Q: What does DFT-LDA give for MgAg2SnSe4 in C2 (remark: doubtful: the gap is so narrow that the bands may be inverted)?
A: The CBM effective mass is 0.05 m_e.

Q: What does vdW-DF-C09 give for a chlorine-for-phosphorus substitution in Y6SbP2Se3 in P-1 (1 of 6 replaced) (remark: doubtful: it includes the strain energy of another functional's geometry)?
A: The substitution energy is 0.6 eV.

Task: estimate the r2SCAN+SOC result for an iron-for-molybdenum substitution in Nb3Mo2 in I4/mmm (1 of 10 replaced).
Answer: electronic DOS in a window of about ±0.4 eV centered on the Fermi energy 0.696 states/eV per atom

Q: What does MS-PBEl give for Sc2TaNbO8 in Immm?
A: The harmonic mean of the directional hole effective masses is 2.142 m_e.

Q: What does r2SCAN meta-GGA give for an aluminum-for-silicon substitution (next to 8 Mo and 2 Si) in tetragonal Mo5Si3 (1 of 18 replaced)?
A: The electronic DOS in a window of about ±0.4 eV centered on the Fermi energy is 0.596 states/eV per atom.

Q: What does DFT-LDA give for PtPd3Te4Se4 in Cm (remark: doubtful: it includes the strain energy of another functional's geometry)?
A: The formation energy is -0.4 eV atom⁻¹.

Task: estimate the DFT-LDA result for Co3Pd4Ni in P-6m2 (remark: doubtful: it includes the strain energy of another functional's geometry).
Answer: formation energy 0.2 eV atom⁻¹

Q: What does PET-OMAD-S (machine-learned potential) give for ordered BeCu2Si0.5Ge0.5Se4 in Imm2?
A: The formation energy is -0.3 eV atom⁻¹.

Task: estimate the r2SCAN meta-GGA result for a selenium-for-arsenic substitution in ordered InP0.75As0.25 in Pmm2 (1 of 4 replaced).
Answer: substitution energy 0.4 eV

Task: estimate the HSE12s result for Mg2MnCdS2Te2 in Cm.
Answer: net magnetic moment μ 0.6 μB per atom

Q: What does r2SCAN meta-GGA give for the (100) surface of La3Pd2Si2N3 in I4/mmm (5.8 Å thick film)?
A: The average distance from each atom to its closest neighbor is 2.131 Å, the vertical distance between the film's topmost and bottommost nuclei is 4.302 Å and the minimum interatomic distance is 1.711 Å.

Task: estimate the PET-OMAD-S (machine-learned potential) result for a neutral Zn-on-Ga antisite in Sc3Zn2Ga in P-3m1 (36-atom cell, from the pure elements).
Answer: defect formation energy 0.7 eV

Task: estimate the GGA-PBEsol result for S substituting for O in Ba2RuFeO6 in Fm-3m (1 in 24) (remark: not the ground state; doubtful).
Answer: substitution energy 2.9 eV

Task: estimate the TM result for Mg2NiPdO6 in R3.
Answer: formation energy -1.5 eV atom⁻¹

Q: What does r2SCAN+SOC give for ordered Cd0.2Zn0.8S0.4Se0.6 in R3m?
A: The harmonic mean of the directional hole effective masses is 0.308 m_e.

Task: estimate the r2SCAN meta-GGA result for neutral antisite tellurium on the germanium sublattice in AgCuHgGeTe4 in I-4 (32-atom simulation cell).
Answer: mean outward displacement of first-shell atoms from the defect site 0.299 Å and greatest distance moved by any host atom 0.309 Å